Computed values

MACE-MPA-0 (machine-learned potential) gives UIr2Si2(100) (P4/nmm) (d_slab = 6.1 Å) (remark: not the ground state) a surface energy per unit area of 1.80 J m-2.
HSE06 gives CuBiO3(100) (Pnma) (d_slab = 13.2 Å) (remark: doubtful: it includes the strain energy of another functional's geometry) a surface energy per unit area of 0.38 J m-2.
PBEsol gives the (100) surface of Ti3MoC4 (I4/mmm) (4.3 Å film) a surface energy per unit area of 1.89 J m-2.
PBEsol predicts that the (10-11) surface of CaHfO3 (R-3) (9.1 Å film) has a surface energy per unit area of 1.33 J m-2.
PBEsol gives FePtCu(100) (Imm2) (d_slab = 5.4 Å) a surface energy per unit area of 2.27 J m-2.
PBEsol gives Co3Ga(100) (I4/mmm) (d_slab = 7.2 Å) a surface energy per unit area of 2.41 J m-2.
PBEsol predicts that the (10-10) surface of CuIn (P6/mmm) (15.3 Å film) has a surface energy per unit area of 1.02 J m-2.
MS0 predicts that the (100) surface of Zr2IrPtSi2 (Pmn21) (7.8 Å film) (remark: doubtful: it includes the strain energy of another functional's geometry) has a surface energy per unit area of 2.52 J m-2.
r2SCAN+D3(BJ)-ATM predicts that TlTaSe3(001) (Pnma) (d_slab = 7.4 Å) has a surface energy per unit area of 0.24 J m-2.
HSE06 predicts that HfGeTe(100) (P4/nmm) (d_slab = 5.8 Å) (remark: doubtful: it includes the strain energy of another functional's geometry) has a surface energy per unit area of 1.38 J m-2.
r2SCAN+SOC gives HfCu2In(110) (Fm-3m) (d_slab = 6.7 Å) (remark: doubtful: it includes the strain energy of another functional's geometry) a surface energy per unit area of 1.60 J m-2.
HSE06 predicts that Sc6As2S(110) (C2/m) (d_slab = 3.5 Å) (remark: doubtful: it includes the strain energy of another functional's geometry) has a surface energy per unit area of 1.42 J m-2.
SevenNet-0 (machine-learned potential) predicts that Cs4IrO4(010) (C2/m) (d_slab = 10.0 Å) has a surface energy per unit area of 0.39 J m-2.
HSE06 gives AcAt3(0001) (P63/m) (d_slab = 12.3 Å) a surface energy per unit area of 0.22 J m-2.
PBEsol gives CaTiF6(100) (C2/m) (d_slab = 4.1 Å) a surface energy per unit area of 0.35 J m-2.
PET-OMat-S (machine-learned potential) gives YFeF6(110) (Fm-3m) (d_slab = 8.7 Å) a surface energy per unit area of 1.13 J m-2.
r2SCAN+SOC gives YAgS2(100) (P2/m) (d_slab = 19.4 Å) (remark: doubtful: it includes the strain energy of another functional's geometry) a surface energy per unit area of 0.40 J m-2.
PET-MAD-S 1.6 (machine-learned potential) gives the (001) surface of TiSiGe (P2/c) (4.2 Å film) a surface energy per unit area of 1.82 J m-2.
PBEsol gives RuCoNi2(11-20) (R-3m) (d_slab = 5.1 Å) a surface energy per unit area of 2.76 J m-2.
r2SCAN gives YZrP2(10-10) (R-3m) (d_slab = 6.6 Å) a surface energy per unit area of 2.00 J m-2.
PBEsol+D3(BJ)+SOC gives NaBaAgSnSe4(100) (I-4) (d_slab = 7.4 Å) a surface energy per unit area of 0.51 J m-2.
SevenNet-0 (machine-learned potential) gives BaHgAsF(100) (P4/nmm) (d_slab = 6.7 Å) a surface energy per unit area of 0.34 J m-2.
SevenNet-l3i5 (machine-learned potential) gives the (0001) surface of η-TiNi3 (P63/mmc) (14.4 Å film) a surface energy per unit area of 1.75 J m-2.
PBEsol predicts that AgSn2Se3(010) (Immm) (d_slab = 8.6 Å) has a surface energy per unit area of 0.34 J m-2.
HSE06 gives Pt6Ge3Si(010) (Amm2) (d_slab = 7.0 Å) (remark: doubtful: it includes the strain energy of another functional's geometry) a surface energy per unit area of 1.21 J m-2.
r2SCAN+SOC predicts that the (110) surface of MgLaAgIn (F-43m) (5.1 Å film) has a surface energy per unit area of 0.83 J m-2.
HSE06 predicts that La3CoBi(100) (I4/mcm) (d_slab = 7.4 Å) (remark: doubtful: it includes the strain energy of another functional's geometry) has a surface energy per unit area of 0.70 J m-2.
LDA predicts that MgCdS2(100) (Pna21) (d_slab = 7.1 Å) (remark: doubtful: it includes the strain energy of another functional's geometry) has a surface energy per unit area of 0.54 J m-2.
SevenNet-l3i5 (machine-learned potential) predicts that the (110) surface of Ti4AgZn (P4/mmm) (8.3 Å film) has a surface energy per unit area of 1.28 J m-2.
PBEsol gives the (100) surface of Sc5PSe4 (I4/m) (17.0 Å film) a surface energy per unit area of 0.96 J m-2.
PBEsol+D3(BJ) predicts that BeZnSn2As4(100) (I-4) (d_slab = 14.3 Å) (remark: doubtful: it includes the strain energy of another functional's geometry) has a surface energy per unit area of 1.09 J m-2.
PET-OMat-S (machine-learned potential) predicts that YCr2O6(10-11) (P-31m) (d_slab = 12.7 Å) has a surface energy per unit area of 0.27 J m-2.